We ran HSE06-D3(BJ) on r2SCAN+rVV10 geometries on a parallel bilayer of Bi2Se3 midway between AbCaB CaBcA and AbCaB AbCaB stacking (site letters run upward through the stack, cations lowercase and anions uppercase) (remark: not checked against measurements; sensitive to the layer spacing, which this method didn't relax) and found that its energy relative to AbCaB CaBcA stacking is 64.44 meV per unit cell.